First-principles data

* In<sub>4</sub>O<sub>12</sub>Sn<sub>3</sub> (P-1, triclinic): r2SCAN meta-GGA electronic dielectric constant 4.40, ionic dielectric constant ε<sub>ion</sub> 12.4, refractive index (RI) 2.10, linear birefringence 0.007, reflectance in the transparent region below the gap 0.126, α<sub>e</sub> 29.4 Å³ per formula unit
* AgF<sub>6</sub>Sb (Ia-3, cubic): r2SCAN meta-GGA (remark: has imaginary modes) electronic dielectric constant 2.42, refractive index (RI) 1.56, linear birefringence 0.000, reflectance in the transparent region below the gap 0.047, α<sub>e</sub> 8.82 Å³ per formula unit, frequency of the highest polar LO mode 674 cm^-1
* C<sub>2</sub>CuN<sub>2</sub>S<sub>2</sub> (P-1, triclinic): HSE06 hybrid DFT electronic dielectric constant 4.36, refractive index (RI) 2.09, linear birefringence 0.894, reflectance in the transparent region below the gap 0.124, α<sub>e</sub> 14.7 Å³ per formula unit
* Mg6SiO8 (Fm-3m): HSE06 hybrid DFT electronic dielectric constant 2.84, refractive index (RI) 1.69, linear birefringence 0.000, reflectance in the transparent region below the gap 0.065, α<sub>e</sub> 13.0 Å³ per formula unit
* CN<sub>4</sub>O<sub>2</sub>Rb (C2/c, monoclinic): r2SCAN meta-GGA electronic dielectric constant 3.02, ionic dielectric constant ε<sub>ion</sub> 3.50, refractive index (RI) 1.74, linear birefringence 0.634, reflectance in the transparent region below the gap 0.073, α<sub>e</sub> 10.9 Å³ per formula unit
* MgO<sub>6</sub>P<sub>2</sub> (C2/c, monoclinic): HSE06 hybrid DFT electronic dielectric constant 2.50, refractive index (RI) 1.58, linear birefringence 0.043, reflectance in the transparent region below the gap 0.051, α<sub>e</sub> 8.08 Å³ per formula unit [measured: MgO6P2 (amorphous): refractive index 1.4974 (at 546.1 nm)]
* InLiO<sub>6</sub>Si<sub>2</sub> pyroxene: HSE06 hybrid DFT electronic dielectric constant 2.84, refractive index (RI) 1.68, linear birefringence 0.021, reflectance in the transparent region below the gap 0.065, α<sub>e</sub> 10.2 Å³ per formula unit
* CrF<sub>6</sub>K (R-3, rhombohedral): r2SCAN+U and HSE06 (remark: has imaginary modes) electronic dielectric constant 2.41, refractive index (RI) 1.55, linear birefringence 0.017, reflectance in the transparent region below the gap 0.047, α<sub>e</sub> 8.42 Å³ per formula unit, frequency of the highest polar LO mode 757 cm^-1
* SrGa2B2O7 (Cmcm): r2SCAN meta-GGA electronic dielectric constant 3.00, ionic dielectric constant ε<sub>ion</sub> 5.98, refractive index (RI) 1.73, linear birefringence 0.071, reflectance in the transparent region below the gap 0.072, α<sub>e</sub> 13.3 Å³ per formula unit
* AlHfIrRu (F-43m, cubic): HSE06 hybrid DFT electronic dielectric constant 26.8, refractive index (RI) 5.18, linear birefringence 0.000, reflectance in the transparent region below the gap 0.457, α<sub>e</sub> 13.0 Å³ per formula unit
* LiP<sub>5</sub> (Pna2<sub>1</sub>, orthorhombic): r2SCAN meta-GGA electronic dielectric constant 9.45, ionic dielectric constant ε<sub>ion</sub> 4.64, refractive index (RI) 3.07, linear birefringence 0.205, reflectance in the transparent region below the gap 0.259, α<sub>e</sub> 20.4 Å³ per formula unit
* CaV3O8 (C2/m): PBEsol+U electronic dielectric constant 5.00, ionic dielectric constant ε<sub>ion</sub> 14.0, refractive index (RI) 2.24, linear birefringence 0.275, reflectance in the transparent region below the gap 0.146, α<sub>e</sub> 21.7 Å³ per formula unit
* Cu<sub>2</sub>GeS<sub>3</sub> (Cmc2<sub>1</sub>, orthorhombic): HSE06 hybrid DFT electronic dielectric constant 7.75, refractive index (RI) 2.78, linear birefringence 0.119, reflectance in the transparent region below the gap 0.222, α<sub>e</sub> 18.1 Å³ per formula unit
* YRhTeO6 (P-31c): HSE06 hybrid DFT electronic dielectric constant 4.22, refractive index (RI) 2.06, linear birefringence 0.252, reflectance in the transparent region below the gap 0.119, α<sub>e</sub> 14.0 Å³ per formula unit
* colquiriite AlCaF<sub>6</sub>Li: r2SCAN meta-GGA electronic dielectric constant 1.99, ionic dielectric constant ε<sub>ion</sub> 4.18, refractive index (RI) 1.41, linear birefringence 0.002, reflectance in the transparent region below the gap 0.029, α<sub>e</sub> 6.15 Å³ per formula unit [measured: refractive index 1.39 (trigonal, single crystal, average index)]
* GaHfSbO6 (P42nm): HSE06 hybrid DFT electronic dielectric constant 3.95, refractive index (RI) 1.99, linear birefringence 0.105, reflectance in the transparent region below the gap 0.109, α<sub>e</sub> 12.1 Å³ per formula unit